Calculated properties

Calculations on the point defect Co_Zr in O2 Zr1 (P4₂/nmc) with r2SCAN with HSE06 band edges (remark: this method missed its lab check on levels) yield a zero phonon line (electron capture at charge -1) of 3.21 eV, a relaxation energy (electron capture at charge -1) of 0.97 eV, a mean phonon energy (electron capture at charge -1) of 59 meV, a lower bound on the Huang Rhys factor (electron capture at charge -1) of 16.5, a classical barrier to nonradiative capture (electron capture at charge -1) of 1.29 eV and an emission width at 300 K (electron capture at charge -1) of 0.63 eV.
With optB88-vdW//rev-vdW-DF2, we obtain for the elementary step Si₂H₆* → SiH₃SiH₂* + H* on the Si termination of Mo₃Si(110) at 17.7 nm⁻² F precoverage (in-plane cell area 1.35 nm²) (remark: the same calculation in rev-vdW-DF2 missed its lab check on clean surfaces' barriers; the surface itself rearranges; the layer rearranges into a higher form than its reference, and a lower one may exist) an energy of the transition state relative to the gas-phase reactant of 2.09 eV.
With r2SCAN+rVV10, we obtain for the reaction O-SiHCl2* + O → O-SiCl2* + OH (hydrogen abstraction by a radical; following O-H* + SiHCl3 → O-SiHCl2* + HCl; the grafted Si is bonded to one O of the surface) on (101) face of α-cristobalite (SiO₂) bearing 4.9 single silanols (≡Si–OH) per square nanometre (in-plane supercell area of 1.63 nm²) a calculated gap of the thin slab with its surface states (before the step) of 6.71 eV.
Calculations on In_Ru in a-Ru₇₂B₂₈ (mean of the per-site values) with DFT (r2SCAN) (remark: not checked against measurements; a learned potential made the glass) yield a substitution energy (against bulk In and bulk Ru) of 0.63 eV.
Calculations on the gas-phase protolysis MoO2Br2 + PH3 → MoO2(PH2)Br + HBr with ωB97X-D3(BJ) yield an activation entropy at 298 K and 1 bar (from separated reactants, singlet path) of -142.3 J/(mol K) and a zero-point contribution to the activation enthalpy (from separated reactants, singlet path) of -2.5 kJ/mol.
With HSE06 ΔSCF on r2SCAN+rVV10 geometries, we obtain for a Ti atom (bonded to 4 O, and to O of the surface) of intact adsorbed Ti(OEt)4 on hydroxylated (0001) surface of α-Al₂O₃ with a bridging OH density of 15.3 nm⁻² (coverage 0.73 × 10¹⁴ cm⁻²) (remark: not checked against measurements; less sure, as electrons probably drifted into a level that the hole pulls down; less sure for a transition metal in a compound) a core-level Ti 2p3/2 binding-energy shift (relative to Ti bonded to 4 O in gaseous Ti(OEt)4) of -0.26 eV.
Calculations on vacancy-mediated migration of W in Al1 C1 Ti2 (P6₃/mmc) (starting from an W_Al–V_Al pair, whose minimum-energy arrangement puts W on the Ti sublattice) with RPBE on r2SCAN geometries (remark: the same calculation in r2SCAN missed its lab check) yield an activation energy of diffusion at a fixed vacancy concentration of 0.71 eV.
With PBE0-D3(BJ)/SMD//B3LYP-D4 with no outer waters, we obtain for the aqueous conversion of [Ni(C5H7O2)2(H2O)2] (octahedral, triplet, ligand bound by 4 carbonyl O) to [Ni(C5H7O2)2(H2O)] (square pyramidal, triplet, ligand bound by 4 carbonyl O) (balanced by liquid water; ligand, in any protonation state: acetylacetonate) (remark: not checked against measurements) a standard Gibbs energy change at 25 °C of 9.3 kJ/mol.